DFT results

PET-OMat-S+D3(BJ) (machine-learned potential) predicts that OsHBr<sub>6</sub> (space group C2/m) (at 8 GPa) has a highest phonon frequency at q = 0 for the cell used in the calculation of 1153 cm^-1.
PET-OMat-S (machine-learned potential) gives CuAu<sub>2</sub>AgIn (space group P3m1) a frequency of the lowest Γ-point optical mode (negative values denote imaginary frequencies) of 42.80 cm^-1.
v2-sregTM gives Ti<sub>3</sub>C<sub>2</sub> (space group R3m) an electronic DOS in a window of about ±0.2 eV centered on the Fermi energy of 0.636 states/eV per atom.
PBEsol gives LiTiNO (space group Pmmn) (remark: without LO-TO splitting) a maximum zone-center phonon frequency (no LO-TO splitting) of 638 cm^-1.
PBEsol predicts that Sc<sub>2</sub>CuPdAl<sub>2</sub> (space group C2/m) has an E<sub>form</sub> of -0.64 eV atom⁻¹.
mBEEF predicts that Mn<sub>4</sub>Rh<sub>4</sub>Bi<sub>3</sub>Sb (space group P-43m) has a calculated energy band gap of 0.00 eV.
HSE06 predicts that In<sub>2</sub>GaPSb<sub>2</sub> (space group P-4m2) has a calculated min. direct gap of 0.365 eV.
WC gives LaAgO<sub>3</sub> (space group R-3c) an electronic DOS in a window of about ±0.2 eV centered on the Fermi energy of 0.198 states/eV per atom.
AM05+U gives SrIr<sub>3</sub>B<sub>2</sub> (space group P6/mmm) an electronic DOS in a window of about ±0.2 eV centered on the Fermi energy of 0.174 states/eV per atom.
vdW-DF-cx predicts that Ga3PAs2 (space group I-4m2) (+2.4% biaxial strain in the (001) plane, other dimensions held) has an E(ε) − E(0) of 12.55 meV/atom and an average in-plane normal stress (+ tensile, − compressive) of 3.502 GPa.
HISS+SOC predicts that PbMgSSe (space group P-4m2) (on the lattice of CdMgSSe) has a calculated min. direct gap of 0.424 eV.
vdW-DF2 gives Zn<sub>2</sub>Cd<sub>3</sub>Te<sub>5</sub> (space group I-4m2) (remark: without LO-TO splitting) a maximum zone-center phonon frequency (no LO-TO splitting) of 170 cm^-1.
WC predicts that HfZrNiGa<sub>3</sub> (space group R3m) (remark: doubtful: it includes the strain energy of another functional's geometry) has an excess enthalpy over a mechanical mixture of R-3m Hf<sub>2</sub>NiGa<sub>3</sub> and R-3m Zr<sub>2</sub>NiGa<sub>3</sub> of 0.833 meV/atom.
r2SCAN+SOC predicts that Au<sub>3</sub>Sn<sub>6</sub>BiSb<sub>2</sub> (space group C2/m) (-1.5% uniaxial strain along [001]) has an electronic DOS in a window of about ±0.4 eV centered on the Fermi energy of 0.429 states/eV per atom.
r2SCAN+D3(BJ) gives MgLa2 (space group Cmcm) (+1% biaxial strain in the (001) plane) a calculated energy band gap of 0.00 eV.
r2SCAN predicts that Zr<sub>3</sub>Ga<sub>5</sub> (space group Pmmm) has a density of 7.173 g/cm^3, a mean nearest-neighbour distance of 2.827 Å, a cell length a of 3.987 Å, a lattice parameter b of 4.163 Å, a unit-cell edge length c of 8.680 Å and a mean Zr-site bond distance (CN = 12) of 2.961 Å.
r2SCAN predicts that ZnInAlSeTe3 (space group P1) has a direction-averaged hole mass m<sub>h</sub> (harmonic mean) of 0.329 m0.
r2SCAN+SOC gives Mo<sub>2</sub>Ag<sub>2</sub>Cu (space group I4mm) (at 4 GPa) a volume per atom of 14.9 Å3/atom.
SOGGA11 predicts that Sc<sub>2</sub>InP (space group C2/m) has a volume per atom of 23.1 Å3/atom.
optB88-vdW gives W2S3Se (space group Imm2) (remark: doubtful: it includes the strain energy of another functional's geometry) an E<sub>form</sub> of -0.71 eV atom⁻¹.
LC-ωPBE+SOC gives monoclinic Cl3IPt (space group C2/m, no. 12) (ε_biax = +2.4% in the (001) plane) a calculated min. direct gap of 6.047 eV.
PBEsol gives Pt<sub>3</sub>Pd (space group I4/mmm) (-1.5% biaxial strain in the (001) plane) (remark: without LO-TO splitting) a maximum zone-center phonon frequency (no LO-TO splitting) of 209 cm^-1.
r2SCAN gives TaCu<sub>2</sub>In (space group Fm-3m) (+3% biaxial strain in the (110) plane) a volume per atom of 15.7 Å3/atom.
MN15-L predicts that Zr<sub>8</sub>AgAuIn<sub>2</sub> (space group C2/m) has an electronic DOS in a window of about ±0.4 eV centered on the Fermi energy of 0.901 states/eV per atom.